HSE06+D3 predicts that Mg2HgTe3 (Cc) has an enthalpy of formation of -0.70 eV atom⁻¹.
r²SCAN predicts that BaZn12 (I4/mmm) has an enthalpy of formation of -0.11 eV atom⁻¹.